Computed values

DFT-r2SCAN predicts that an O vacancy in a stack of monoclinic ZrO2(010) between TiN(001) electrodes (4.3 Å from the electrode's outer plane at interface 2, in the monoclinic ZrO2, at a site bonded to 3 Zr, 9.2×10¹³ per cm²) (remark: one site in one model; includes a wider rearrangement of the stack; only its sign was checked against measurements) has a ΔSBH for electrons (positive = increase in effective work function) of 0.09 eV.